Calculated properties

Compound  Symmetry  Functional  Mean first-shell distance at the Au site [Å]
Au₅YBa₂S₆  C2/m  PBEsol  2.646